## CoGeMoSe6 [P3m1, No. 156]
r2SCAN+rVV10 results
crystallographic density D_x: 6.37 g/cc
decomposition energy ΔE_d (compound minus competing phases): 107 meV per atom
cohesion energy: 3.84 eV/atom
electronic density of states at the Fermi level N(E_F): 0.30 per eV per atom

## chalcopyrite magnesium silicon arsenide
r2SCAN+rVV10 results
crystallographic density D_x: 3.62 g/cc
decomposition energy ΔE_d (compound minus competing phases): -21 meV per atom
cohesion energy: 3.60 eV/atom

## Sb4ScTi3 [P-3m1, No. 164]
r2SCAN+rVV10 results
crystallographic density D_x: 6.18 g/cc
decomposition energy ΔE_d (compound minus competing phases): 9 meV per atom
cohesion energy: 4.48 eV/atom
electronic density of states at the Fermi level N(E_F): 0.53 per eV per atom

## HfPd2Se6Ta [C2/m, No. 12]
r2SCAN+rVV10 results
crystallographic density D_x: 7.61 g/cc
decomposition energy ΔE_d (compound minus competing phases): 51 meV per atom
cohesion energy: 4.89 eV/atom
electronic density of states at the Fermi level N(E_F): 0.11 per eV per atom

## HBO2 [Pca21]
r2SCAN+rVV10 results
crystallographic density D_x: 2.68 g/cc
decomposition energy ΔE_d (compound minus competing phases): 35 meV per atom
cohesion energy: 5.59 eV/atom
experimental value: HBO2 (I, cubic, P-43n): density = 2.486 g/cm³

## N21Sc8Ti10 [Cm, No. 8]
DFT-r2SCAN results
crystallographic density D_x: 4.41 g/cc
decomposition energy ΔE_d (compound minus competing phases): 61 meV per atom
cohesion energy: 6.46 eV/atom
electronic density of states at the Fermi level N(E_F): 0.08 per eV per atom

## Cu3Ga2P4 [Pm, No. 6]
r2SCAN+rVV10 results
crystallographic density D_x: 4.91 g/cc
decomposition energy ΔE_d (compound minus competing phases): 200 meV per atom
cohesion energy: 3.73 eV/atom
electronic density of states at the Fermi level N(E_F): 0.03 per eV per atom

## CrInMn2S6 [C2/m, No. 12]
r2SCAN+rVV10 results
crystallographic density D_x: 4.03 g/cc
cohesion energy: 4.05 eV/atom
electronic density of states at the Fermi level N(E_F): 0.253 per eV per atom

## CaO6Pd2Se [P2_1/c, No. 14]
DFT-r2SCAN results
crystallographic density D_x: 5.22 g/cc
decomposition energy ΔE_d (compound minus competing phases): 65 meV per atom
cohesion energy: 4.24 eV/atom
electronic density of states at the Fermi level N(E_F): 0.12 per eV per atom

## Mg2NiO3 [P-3m1, No. 164]
r2SCAN+U results
crystallographic density D_x: 4.65 g/cc
decomposition energy ΔE_d (compound minus competing phases): 12 meV per atom

## GaSn5Sr [Cmc2_1, No. 36]
DFT-r2SCAN results
crystallographic density D_x: 5.89 g/cc
decomposition energy ΔE_d (compound minus competing phases): 12 meV per atom
cohesion energy: 3.26 eV/atom
electronic density of states at the Fermi level N(E_F): 0.02 per eV per atom

## GaMn4Ni3 [P4/mmm, No. 123]
DFT-r2SCAN results
crystallographic density D_x: 7.47 g/cc
decomposition energy ΔE_d (compound minus competing phases): 30 meV per atom
cohesion energy: 3.98 eV/atom
electronic density of states at the Fermi level N(E_F): 0.56 per eV per atom